Computed values

| Crystal | Case | Theory | Remark | ⁶⁷Zn NQCC (C_Q) [MHz] |
|---|---|---|---|---|
| InGaZnO4 in the amorphous state | Zn atom (bonded to 4 O; 3.72 Å from the defect) at interstitial H (charge +1; as a hydroxyl; nearest metals Zn at 2.3 Å, Ga at 2.4 Å, Zn at 2.8 Å, In at 3.0 Å and Ga at 3.1 Å) | LAK on r²SCAN geometries | such values missed their lab check; a learned potential made the glass; the structure isn't a minimum in HSE06; includes a lasting rearrangement of the glass | 22.6 |